DFT results

Within HSE06 on r2SCAN geometries, an O atom (bonded to 4 In; 3.04 Å from the defect) (the higher in coupling of 2 such) at an O vacancy holding one H (charge +1; as H on metal; the missing O was bonded to 4 In; nearest metals In at 2.0 Å, In at 2.4 Å, In at 2.5 Å, In at 2.6 Å and In at 3.4 Å) in In2O3 (amorphous) (remark: such values missed their lab check; a learned potential made the glass) is found to have a ¹⁷O quadrupole coupling constant (C_Q) of 2.26 MHz. In diffusion via vacancies in Hf1 N1 (Fm-3m, #225) (on Hf's site, paired with a vacancy of Hf) was studied in PBEsol on r2SCAN geometries (remark: the same calculation in r2SCAN missed its lab check), where its Q at fixed vacancy concentration equals 4.55 eV. O3 adsorbed on a bare TiC(100) slab (coverage 0.82 per nm², intact) was studied in r2SCAN+rVV10 (remark: at best metastable, as a reacted form is lower in r2SCAN+rVV10), where its shortest adsorbate–surface O–Ti distance equals 1.95 Å and its largest change in oxygen-oxygen bond length on adsorption equals 0.116 Å. A C atom (bonded to 3 H and Si, and to Hf of the surface) of intact adsorbed SiMe3(NHSiMe3) on fluorine-terminated m-HfO2(001) with a bridging F density of 7.6 nm⁻² (coverage 0.95 per nm²) was studied in PBEsol ΔSCF on r2SCAN+rVV10 geometries (remark: not checked against measurements; one of several forms of this termination; the surface is metastable, as it has a lower form), where its core-level C 1s binding-energy shift (relative to C bonded to 3 H and Si in gaseous SiMe3(NHSiMe3)) equals -0.09 eV. One N2 molecule in amorphous phase of Sc2O3 (at one cell's lowest site, centred 2.19 Å from the nearest atom of the undisturbed glass, closest contact N to O 2.36 Å, at rest) was studied in r2SCAN+rVV10 (remark: a learned potential made the glass; bonds of the glass change; for the intact gas, which may also react with the glass), where its highest harmonic eigenfrequency of the guest with the glass immobilised equals 2390 cm^-1, its harmonic wavenumber ν̃ of the 2nd highest guest mode in a rigid glass matrix equals 370 cm^-1, its 3rd highest harmonic vibrational wavenumber of the guest in the rigid glass equals 290 cm^-1, its harmonic vibrational frequency of the guest's 4th highest mode with the glass atoms frozen equals 260 cm^-1, its harmonic vibrational frequency of the guest's 5th highest mode with the glass atoms frozen equals 210 cm^-1 and its harmonic vibrational frequency of the guest's 6th highest mode with the glass atoms frozen equals 170 cm^-1. Within r2SCAN ΔSCF on r2SCAN+rVV10 geometries, a C atom (in a molecule with no bond to the surface; bonded to 3 H and O; 7.3 Å above the adsorbate-free surface's top heavy atom) of intact adsorbed Hf(OMe)4 on H/Ru(0001) (1 ML, fcc hollow) (coverage 0.99 per nm²) (remark: not checked against measurements) is found to have an initial-state part of the C 1s shift (relative to C bonded to 3 H and O in gaseous Hf(OMe)4, after adding the adsorbate-free surface's work function) of 1.00 eV. The band of the C-C stretch of CH bonded to two C and Hf (mixed with the bend of CH bonded to two C and Hf; the higher in wavenumber of 2 such; 4 modes per cell) at the reacting site after the step O-H* + HfCp2Cl2 → O-Hf(C5H5)2Cl* + HCl on Q³ α-cristobalite SiO2(101) surface (4.9 SiOH nm⁻²) (1.6 nm² cell) was studied in PBEsol (remark: not checked against measurements; the product may have lower forms), where its absolute IR intensity A per cell (E-field perpendicular to the surface) equals 1.5 km/mol. Within HSE06, the Ga–Zn complex (GaAl–ZnAl) in wurtzite AlN (charge 0, spin 1/2, about Cs symmetry, nucleus: N with 4 Al at 1.89 to 1.90 Å, 2.92 Å from the atom with the most spin, mean of 2 alike) is found to have a ¹⁴N Fermi contact hyperfine constant of 2.54 MHz, a dipolar hyperfine coupling T of ¹⁴N (A∥ = A_iso + 2T) of 2.48 MHz, a ¹⁴N nuclear quadrupole coupling constant of 0.27 MHz, an EFG asymmetry (Vxx − Vyy)/Vzz of 0.25, a site spin magnetisation (Voronoi-cell integration) of 0.043 electrons and a s-orbital spin population in the atom's PAW sphere of 0.002 electrons. An O atom (bonded to 2 Ga and 1 Zn at 1.82 to 2.28 Å) in amorphous Ga-Zn oxide (Ga:Zn = 5:1) (defect-free, quenched sample 5) was studied in r²SCAN (remark: such values missed their lab check; a learned potential made the glass), where its ¹⁷O quadrupole coupling constant (C_Q) equals 4.94 MHz and its electric-field-gradient (EFG) asymmetry η equals 0.61. Within r²SCAN, an extra Ta atom in amorphous In2O3 (charge +5, mean over cells' lowest sites) (remark: this method missed its lab check; a learned potential made the glass) is found to have a nearest-neighbour distance from Ta of 1.86 Å. The band of the skeletal bend at N bonded to two C and two Ga (mixed with the skeletal bend at Ga bonded to four N; the lower in wavenumber of 2 such; one mode per cell) at the reacting site after the step Hf(NMe2)4 → Hf(NMe2)3* + NMe2* on pristine GaN(10-10) (1.0 nm² cell) was studied in r2SCAN+rVV10 (remark: the product may have lower forms), where its harmonic frequency equals 417 cm^-1 and its harmonic wavenumber after deuteration (H → D) equals 363 cm^-1. Pt diffusion via vacancies in C1 Hf1 (Fm-3m, #225) (on C's site, paired with a vacancy of C) was studied in r²SCAN, where its Bader charge on Pt at the saddle point equals -1.34 e, its μ(Pt) at the transition state equals 0 μ_B, its V_rel (saddle point) equals 24.9 Å^3, its shortest Pt–C separation in the transition-state geometry equals 2.15 Å and its shortest Pt–Hf separation in the transition-state geometry equals 2.51 Å. The ligand transfer F* + AlCl(CH3)2 → Cl* + AlF(CH3)2, which hands Cl to a top Al atom (originally bonded to 5 F; already with 2 Cl in place of as many F) on α-AlF3(01-12) (CN = 5 site) (1.92 nm² cell) was studied in RPBE//r2SCAN+rVV10 (remark: not checked against measurements; other bonds change too), where its energy of reaction from the isolated reactants to the adsorbed products, without desorption equals 1.05 eV. An O atom (bonded to 2 Ga and 1 Zn; 3.57 Å from the defect) at an O vacancy holding two H (charge 0; as two H on metals; the missing O was bonded to 2 Ga and 2 Zn; nearest metals Zn at 1.7 Å, Ga at 2.0 Å, Ga at 2.2 Å, Zn at 2.4 Å and Zn at 3.5 Å) in Ga-Zn-O in the amorphous phase (Ga:Zn at. ratio 2:1) was studied in r²SCAN (remark: such values missed their lab check; a learned potential made the glass), where its ¹⁷O quadrupole coupling constant (C_Q) equals 5.08 MHz and its electric-field-gradient (EFG) asymmetry η equals 0.21. Within DD-RSH-CAM, interstitial Si in zinc-blende CdTe (F-43m) (remark: a charge may not be stable; a lower state may be missing; the guest may have taken a host atom's site; this method missed its lab check) is found to have a maximum stable charge state of 4 e. Within DD-PBE0 on HSE06 geometries, Cr on La's site in hexagonal La2O3 (P-3m1) (charge -2, spin 5/2, about C1 symmetry, nucleus: Cr with 2 O at 2.03 Å, part of the defect and with the most spin) (remark: transition-metal guests' couplings missed their lab check; this charge is never the stable one; the ground state is unsure; the orbital term is left out, and may be large) is found to have a ⁵³Cr isotropic HFCC a_iso of -19.1 MHz and an anisotropic hyperfine constant b of ⁵³Cr (A∥ = a + 2b) of -0.87 MHz.